First-principles data

monoclinic TaNbS5 [Pm] was studied in LAK, where its density of states within about 0.2 eV of the Fermi level equals 0.507 states/eV per atom.
Within mBEEF, Zr3PtNiMnAl3 [P-6] (remark: doubtful) is found to have a density of states within about 0.2 eV of the Fermi level of 0.604 states/eV per atom.
cubic TaGe [P213] was studied in WC, where its density of states within about 0.2 eV of the Fermi level equals 0.320 states/eV per atom.
Within GGA-PBEsol, tetragonal Y2AuPd3 [P4mm] (under uniaxial strain of +1% in the [100] direction) (remark: doubtful) is found to have a density of states within about 0.2 eV of the Fermi level of 0.439 states/eV per atom.